First-principles data

When an In atom (bonded to 5 O; to 6 O without the defect; 2.38 Å from the defect) at an O vacancy holding one H (charge -1; as H on metal; the missing O was bonded to 1 In, 1 Ga and 2 Zn; nearest metals Ga at 1.8 Å, Zn at 1.8 Å, In at 2.4 Å, Zn at 2.4 Å and Ga at 2.6 Å) in amorphous multicomponent oxide with In, Ga and Zn cations in a mole ratio of 3:2:1 is calculated with r²SCAN (remark: such values missed their lab check, which had only other elements; a learned potential made the glass; it may ionize in a larger cell; metals trap two of the electrons, and in HSE06 such forms are almost never as stable as charge +1), the C_Q(¹¹⁵In) is -143 MHz and the quadrupole asymmetry parameter η is 0.56.

We ran LAK on r2SCAN geometries on an In atom (bonded to 6 O at 2.08 to 2.47 Å) in amorphous In-Zn oxide (In:Zn = 5:1) (defect-free, quenched sample 3) (remark: such values missed their lab check, which had only other elements; a learned potential made the glass) and found that its C_Q(¹¹⁵In) is -186 MHz.